Simulation summary

vdW-DF-C09 gives tetragonal ZnTiSc2N in P4/mmm a density of states N(E) averaged over approximately E_F ± 0.2 eV of 0.496 states/eV per atom.

TM predicts that monoclinic TaMn2S4 in C2/m has a density of states N(E) averaged over approximately E_F ± 0.2 eV of 0.659 states/eV per atom, a spin polarization near E_F of -19.19 % and a largest single-site spin moment (m_max) of 2.579 μB.

r²SCAN gives tetragonal SnNb7 in I4/mmm (-1.2% biaxial strain in the (110) plane) a density of states N(E) averaged over approximately E_F ± 0.2 eV of 1.139 states/eV per atom, an E_strain of 3.729 meV atom⁻¹ and an average in-plane stress (σ_xx + σ_yy)/2 (tensile > 0) of -2.529 GPa.

PBEsol predicts that CeN in Fm-3m (+1% biaxial strain in the (111) plane) has a density of states N(E) averaged over approximately E_F ± 0.2 eV of 1.262 states/eV per atom, an average Fermi velocity of 2.274 10⁵ m/s, an E_strain of 2.424 meV atom⁻¹ and an average in-plane stress (σ_xx + σ_yy)/2 (tensile > 0) of 2.648 GPa.

BEEF-vdW predicts that VFe2S4 in Cm (remark: doubtful: the cells may be in different spin or electronic states, so their differences needn't come from the stated change) has a density of states N(E) averaged over approximately E_F ± 0.2 eV of 0.643 states/eV per atom.

HSE12s predicts that monoclinic Zn2Ge3 in C2/m has a density of states N(E) averaged over approximately E_F ± 0.2 eV of 0.325 states/eV per atom.

r²SCAN+rVV10 predicts that Ni2Au2In5Bi in P3m1 (remark: doubtful) has a density of states N(E) averaged over approximately E_F ± 0.2 eV of 0.451 states/eV per atom.

r²SCAN predicts that monoclinic InTlTe in C2/m has a density of states N(E) averaged over approximately E_F ± 0.2 eV of 0.104 states/eV per atom.

PBEsol predicts that Ta5CN4 in R-3m (remark: doubtful) has a density of states N(E) averaged over approximately E_F ± 0.2 eV of 0.411 states/eV per atom.

revTPSS gives Ti2CrAg in P4/mmm a density of states N(E) averaged over approximately E_F ± 0.2 eV of 0.909 states/eV per atom and an average Fermi velocity of 3.023 10⁵ m/s.

r²SCAN predicts that Hf2Ru3N5 in I4/mmm (on the lattice of Hf2Ti3N5) has a density of states N(E) averaged over approximately E_F ± 0.2 eV of 0.414 states/eV per atom, a spin polarization near E_F of -40.27 % and a largest single-site spin moment (m_max) of 1.166 μB.

PBEsol predicts that Mn3Al in P4/mmm has a density of states N(E) averaged over approximately E_F ± 0.2 eV of 1.116 states/eV per atom and an average Fermi velocity of 2.097 10⁵ m/s.